Task: estimate the rigid-ion Morse (force field) result for ZrGeO₄ [Pmn2₁] (-1.5% biaxial strain in the (100) plane).
Answer: strain energy 7.550 meV per atom and average in-plane stress (σxx + σyy)/2 (tensile > 0) -7.418 GPa

Q: What does PBEsol give for ordered Ga₀.₈Al₀.₂P₀.₂As₀.₈ [R3m] (+1% biaxial strain in the (0001) plane)?
A: The strain energy is 2.094 meV per atom and the average in-plane stress (σxx + σyy)/2 (tensile > 0) is 1.598 GPa.